SiN(C(CH3)(NCH3))(CH3) adsorbed on Si-terminated IrSi(011) (axes b < a < c) / rev-vdW-DF2 / Bader charge on the adsorbate (net) 0.47 e / Δφ on adsorption at 1.57 nm² per adsorbate -1.38 eV / wavenumber of the stiffest harmonic adsorbate mode 3081 cm-1
Ru(CH3NC(CH3)NCH2)(Me-amd) adsorbed on Al-terminated RuAl(100), Me-amd: N,N'-dimethylacetamidinate / rev-vdW-DF2 / Bader charge on the adsorbate (net) -2.45 e / Δφ on adsorption at 1.61 nm² per adsorbate -0.54 eV / wavenumber of the stiffest harmonic adsorbate mode 3082 cm-1